Compound & Space group & System & Functional & Remark & Result \\
\hline
amorphous InGaZnO4 with 6.9 OH per nm² & - & reaction HfCl4 → HfCl4* (between the inhibitors) at a full inhibitor layer of (dimethylamino)trimethylsilane (bound by SiMe3(NMe2) + H* → SiC3H9* + C2H7N; 3.4 per nm²), less one molecule per cell,, 1.16 nm² cell, gas at 10 Pa & transition-state theory on HSE06-D3(BJ)//r2SCAN+rVV10 & not checked against measurements; from a constrained structure, not a true saddle; one patch of a glass that a learned potential made; the slab has a lower form; the top may be a constrained point on the way into the layer; with estimated vibrations & log10 of the net rate per site in s⁻¹, ignoring competing reactions (150 °C) 2.9; log10 of the net rate per site in s⁻¹, ignoring competing reactions (250 °C) 2.2; log10 of the net rate per site in s⁻¹, ignoring competing reactions (350 °C) 1.8 \\
scission of CH$_{2}$CC* into CHCC* and H* on the (011) face of PtSi terminated by Si (axes b < a < c) & - & - & rev-vdW-DF2 & this method missed its lab check; the barrier may be too low, as DFT didn't follow the whole path & activation barrier from the adsorbed reactant 1.73 eV \\
gas-phase dissociative ionization e⁻ + OsMe3 → OsMe2⁺ + CH3 + 2 e⁻ & - & - & PBE0-D3(BJ)//ωB97X-D3(BJ) & not checked against measurements & thermochemical threshold energy at 0 K 10.08 eV \\
isolated neutral P–Br atom pair & - & lowest-energy state found, separate α and β spatial orbitals & scalar-relativistic MP2 & unlike r2SCAN's & net number of unpaired spins (0.6 Å apart) 2 \\
amorphous SiO$_{2}$ surface bearing 4.1 OH groups per nm² & - & inhibitor layer of bis(dimethylamino)dimethylsilane (bound by SiMe2(NMe2)2 + H* → SiC4H12N* + C2H7N), in-plane cell area 1.45 nm² & ωB97M-V//r2SCAN+rVV10 & r2SCAN+rVV10 missed its lab check on layers' densities and losses; one patch of a glass that a learned potential made; the slab has a lower form & reaction energy per added molecule (from 0 to 0.7 per nm²) -1.41 eV; reaction energy per added molecule (from 0.7 to 1.4 per nm²) -0.80 eV; reaction energy per added molecule (from 1.4 to 2.1 per nm²) -1.35 eV; reaction energy per added molecule (from 2.1 to 2.8 per nm²) -0.66 eV \\
zinc-blende AlP & - & Y-on-Al substitution, zero net charge & HSE06 (partly with r2SCAN force constants) + T-matrix and Boltzmann transport & the same calculation in r2SCAN missed its lab check; from a small supercell, whose images affect the defect strongly & threshold defect concentration (lowering the lattice thermal conductivity at 300 K by 10%) 2.1e+18 cm⁻³; threshold defect concentration (lowering the lattice thermal conductivity at 300 K by 50%) 5.8e+19 cm⁻³ \\
gas-phase dissociative electron attachment e⁻ + GeH(OMe) → Ge(OMe) + H⁻ & - & - & B2GP-PLYP-D3(BJ)//ωB97X-D3(BJ) & not checked against measurements & thermochemical threshold energy at 0 K 2.32 eV \\
the gas-phase reaction AlMe2F → AlMeF + Me & - & - & ωB97M-V//PBE0-D3(BJ) & not checked against measurements & bond dissociation enthalpy at 298 K 357.6 kJ/mol; Gibbs energy of reaction at 298 K and 1 bar 315 kJ/mol; Gibbs energy of reaction at 500 K and 1 bar 284 kJ/mol; Gibbs energy of reaction at 700 K and 1 bar 254 kJ/mol \\
NH$_{2}$/NH-terminated β-Si$_{3}$N$_{4}$(0001) (6.0 NH$_{2}$/nm², 6.0 NH/nm²) & - & etch step (*N)SnF3 + HCl(g) → *NH + SnClF3(g) (HCl breaking the last Sn-N back bond; once the site has reacted with 2 HF; Sn in place of the reacting Si atom; the site also has a dative bond to *NH; the site also has a dative bond to *NH2), A$_{cell}$ = 1.50 nm² & HSE06-D3(BJ)//r2SCAN+rVV10 & - & computed gap of the thin slab with its surface states (before the step) 4.84 eV; highest occupied level of the slab (before the step, relative to vacuum) -5.92 eV; lowest unoccupied level of the slab (before the step, relative to vacuum) -1.08 eV; computed gap of the thin slab with its surface states (after the step, with any gaseous product gone) 4.16 eV; highest occupied level of the slab (after the step, with any gaseous product gone, relative to vacuum) -4.89 eV; lowest unoccupied level of the slab (after the step, with any gaseous product gone, relative to vacuum) -0.72 eV \\
gaseous MoCl5 & - & 10 Pa mixed with 100 Pa of N$_{2}$ & ωB97M-V//PBE0-D3(BJ) & not checked against measurements; a ground state's spin is unsure & log10 of the equilibrium fraction of formula units that are monomers (100 °C) 0.0; log10 of the equilibrium fraction of formula units that are monomers (200 °C) 0.0; log10 of the equilibrium fraction of formula units that are monomers (300 °C) 0.0; log10 of the equilibrium fraction of formula units that are monomers (400 °C) 0.0 \\
Si & - & substitutional Ta impurity, charge -1, spin 1, about Td symmetry, nucleus: Si with 4 Si at 2.34 to 2.36 Å, 3.89 Å from the atom with the most spin, mean of 12 alike & DD-PBE0 on HSE06 geometries & - & net spin on the atom (in its Voronoi cell) 0.018 electrons \\
HfF$_{4}$(100) surface & - & reaction Hf* + 4 F* + PMe3(g) → Hf vacancy + HfF4(PMe3)(g) at a top Hf atom (originally bonded to 6 F), 1.52 nm² slab cell & HSE06-D3(BJ)//r2SCAN+rVV10 & not checked against measurements & overall reaction energy per atom removed 2.25 eV \\
isolated neutral Cr–Y atom pair & - & lowest-energy state found, separate α and β spatial orbitals & scalar-relativistic MP2 & less sure, as one determinant describes the pair poorly; unlike r2SCAN's & net number of unpaired spins (1.6 Å apart) 1 \\
ordered Ge$_{0.25}$Si$_{0.75}$ & P$\bar{4}$m2 & Rh-on-Si substitution, ordered alloy, 1c site with 4 Si nearest neighbors at an average distance of 2.36 Å & DD-RSH-CAM & - & distance from the Rh atom to its nearest neighbour, Si (charge +1) 2.30 Å; displacement of the Rh atom from the lattice site (charge +1) 0.08 Å; distance from the Rh atom to its nearest neighbour, Si (charge 0) 2.29 Å; displacement of the Rh atom from the lattice site (charge 0) 0.11 Å; distance from the Rh atom to its nearest neighbour, Si (charge -1) 2.27 Å; displacement of the Rh atom from the lattice site (charge -1) 0.29 Å \\
S on the Si sublattice at the coincidence-site interface of B20 CoSi(001) and O-terminated α-quartz SiO$_{2}$(0001) & - & 1 solute per 1.54 nm², 8:7 surface unit cell match, twist angle 0°, SiO$_{2}$ strain 2.9% and 1.8% & r²SCAN & not checked against measurements; an idealized interface, with no sites tried inside the SiO2; the partner has distorted; the host has moments that may be an artifact; the interface was relaxed in a higher electronic state; the conductor would break within itself first; the fracture surfaces are metastable; the bare oxygen-rich face may have a lower form & free-surface segregation energy from a substitutional site in bulk CoSi (negative if bound) (solute on the CoSi fracture surface) -3.82 eV \\
polar orthorhombic (Pca21) Hf0.5Zr0.5O2 with Ga on 3.12% of the cation sites and Ta on 3.12% of the cation sites & - & stress-free, one quasi-random Hf15Zr15GaTaO64 cell, uniform polarization reversal with the polar and spacer layers swapping roles & HSE06 on r2SCAN+rVV10 geometries & not checked against measurements; may be too low, as this method's own top may lie elsewhere; another path to the same state is lower & switching barrier 29.7 meV per formula unit \\
La,Al-codoped polar orthorhombic (Pca2_1) ZrO$_{2}$ with La on 6.25% and Al on 6.25% of the cation sites and compensating vacancies on 3.12% of the O sites & - & relaxed lattice parameters and positions (zero stress), one Zr$_{28}$La$_{2}$Al$_{2}$O$_{62}$ SQS, no configurational averaging & PBEsol & not checked against measurements; the polar phase is strongly distorted & Hill bulk modulus 179 GPa; Hill shear modulus 72 GPa \\
gas-phase ion-pair formation e⁻ + SnH2(py) → SnH2⁻ + pyridine⁺ + e⁻ & - & py: pyridine & B2GP-PLYP-D3(BJ)//ωB97X-D3(BJ) & not checked against measurements & thermochemical threshold energy at 0 K 9.00 eV \\
wurtzite AlN & P63mc & Ti on Al's site next to interstitial H, charge 0, atom: Ti with 1 H at 1.72 Å and 4 N at 1.94 to 2.05 Å, part of the defect & PBEsol ΔSCF on r2SCAN geometries & such values missed their lab check, which had only other elements & core-level Ti 2p binding-energy shift (relative to Ti on Al's site at charge +1) -0.80 eV \\
aqueous half-reaction [Cu(C3H4N2)2(H2O)4]²⁺ + e⁻ ⇌ [Cu(C3H4N2)2]⁺ + 4 H2O & - & ligand, in any protonation state: imidazole & LC-ωPBE-D3(BJ)/SMD//B3LYP-D4 with no outer waters and a literature proton hydration energy & the same calculation in ωB97M-V/SMD missed its lab check; the method's mean absolute error on like measurements is 0.44 V & standard reduction potential vs SHE 1.02 V \\
interstitial O in non-crystalline In-Ga oxide of metal ratio In:Ga = 1:1 & - & at a site where it rests at charge 0 as a peroxide ion, with O bonded to Ga at 1.96 Å, Ga at 2.01 Å, and O bonded to Ga at 1.89 Å & r²SCAN & a learned potential made the glass; not checked against measurements, and a related check on crystals missed; a single hole may be bound too weakly; one site in one model & transition level below conduction band (0/-1) 0.70 eV; transition level below conduction band (-1/-2) 0.89 eV; transition level above valence band (0/-1) 0.86 eV; transition level above valence band (-1/-2) 0.68 eV \\
[Co(C$_{3}$H$_{3}$O$_{4}$)(H$_{2}$O)$_{5}$]+ in water & - & octahedral, quartet, ligand bound by 1 carboxyl O, protonated at carboxyl O; ligand, in any protonation state: malonate & ωB97M-V/SMD//B3LYP-D4 with no outer waters & - & intrinsic atomic orbital charge on Co 1.43 e; intrinsic atomic orbital charge on the malonate ligand -0.79 e; mean intrinsic atomic orbital charge per water ligand 0.07 e; intrinsic atomic orbital charge on the most positive H 0.435 e; spin population on Co 2.80 \\
the gas-phase dissociation Si2H4 → Si2H3 + H & - & parent molecule: disilene & r2SCAN-D4//ωB97X-D3(BJ) & not checked against measurements & bond dissociation energy at 0 K 3.30 eV \\
HCl adsorption on fluorinated bixbyite Y$_{2}$O$_{3}$(111), bridging F coverage 3.1 nm⁻² & - & coverage 0.52 per nm², reacted: split into Cl (on Y) and H (on O), 1 Cl-H bond opened & rev-vdW-DF2//r2SCAN+rVV10 & not checked against measurements; other products may be lower & reactive adsorption energy from the gas (negative if exothermic) -2.47 eV \\
Pt (111), bare & - & bis(ethylbenzene)molybdenum adsorbed, surface cell area 1.07 nm², p = 10 Pa & transition-state theory on rev-vdW-DF2//r2SCAN+rVV10 & this method missed its lab check on desorption; a structure isn't fully relaxed; crowded by its periodic images; its electronic state is in doubt; the adsorbed molecule has a nearly broken bond & log10 of the equilibrium fractional coverage by the intact molecule, ignoring reactions (250 °C) 0.0 \\
reactant complex of the gas-phase oxidative addition MoCp(CO)(NO) + SiH2Cl2 → MoH(SiHCl2)Cp(CO)(NO) & - & spin multiplicity 1 & ωB97M-V//ωB97X-D3(BJ) (ωB97X-V for some structures) & not checked against measurements & enthalpy at 298 K relative to the separated reactants -74.8 kJ/mol \\
amorphous mixed oxide of indium, gallium and zinc in the atomic proportions 2:1:2 & - & In atom (bonded to 5 O and 1 H; to 6 O without the defect; 2.22 Å from the defect) at an O vacancy holding one H (charge -1; as H on metal; the missing O was bonded to 1 In, 1 Ga and 1 Zn; nearest metals Ga at 1.9 Å, Zn at 1.9 Å, In at 2.2 Å, In at 3.5 Å and Ga at 3.5 Å) & HSE06 on r2SCAN geometries & such values missed their lab check, which had only other elements; a learned potential made the glass; it may ionize in a larger cell; metals trap two of the electrons, and in HSE06 such forms are almost never as stable as charge +1 & quadrupole coupling C_Q of ¹¹⁵In -269 MHz \\
Si(110)–SiO$_{2}$ interface & - & Si atom (bonded to 1 O at 1.67 Å and 3 Si at 2.32 to 2.35 Å; 4.1 Å from the defect's centre; 1.0 Å into the Si from the interface) at a Si vacancy (charge 0; 1.0 Å into the Si from the interface) in a stack & r2SCAN ΔSCF on HSE06 geometries & atoms' shifts narrowly missed their lab check; one small model of the interface; atoms move off their sites; the frozen core made Si's shifts 12% too large in test molecules; not converged with the cell's size & core-level Si 2p binding-energy shift (relative to the same atom without the defect) -0.04 eV \\
reaction Al(C2H5)3* → Al(C2H5)2* + C2H5* on Al/Ni-terminated NiAl(110) precovered with 4.3 CO per nm² & - & slab cell with a surface area of 0.94 nm² & harmonic transition-state theory on RPBE//rev-vdW-DF2 & may be too fast, as any rise to the separated fragments isn't counted & log10 of the reaction probability per collision from the gas (300 °C, if the layer doesn't block it) -14.4 \\
regular Hf-O bond near the a-HfO$_{2}$/a-In$_{2}$O$_{3}$ interface & - & 1.5 Å into the amorphous HfO2 from interface 2, total charge 0, reaction: among the atoms of Hf-O + H2, a step that breaks In-O, In-O, In-O, In-O, In-O, O-Hf and H-H and forms In-O, In-O, In-O, In-O, In-O, In-O, In-O, O-H and O-H & HISS & one path at one site in one model; a more direct path may be much lower; an end point may not be fully relaxed; may include a change elsewhere in the stack; more than one step, with one saddle converged; not checked against measurements & energy of the transition state relative to the neutral site alone and H2 in the gas 2.04 eV \\
hydroxylated m-ZrO$_{2}$($\bar{1}$11) with 4.5 × 10¹⁴ bridging OH/cm² & - & reaction MoCp2H2 → MoH(C5H5)2* + H* (MoCp2H2 = bis(cyclopentadienyl)dihydridomolybdenum), surface cell area 1.33 nm², p = 10 Pa & transition-state theory on ωB97M-V//r2SCAN+rVV10 & r2SCAN+rVV10 missed its lab check on sticking probabilities; includes a rearrangement of the surface; the product can fall back, so it assumes a further step that takes 1 s; with estimated vibrations & log10 of the net rate per site in s⁻¹, ignoring competing reactions (150 °C) -18.3; log10 of the net rate per site in s⁻¹, ignoring competing reactions (250 °C) -14.9; log10 of the net rate per site in s⁻¹, ignoring competing reactions (350 °C) -13.0; log10 of the net rate per site in s⁻¹, ignoring competing reactions (450 °C) -12.9 \\
SiMe3Cl adsorbed on TiN(111), with a full layer of O in the places of the next N, and H on one O in three & - & molecularly adsorbed at 1.08 per nm² & r2SCAN+rVV10 & an idealized termination & shortest hydrogen bond (O-H···Cl, from the surface's H to the acceptor) 2.25 Å; largest change in Si-Cl bond length on adsorption 0.024 Å \\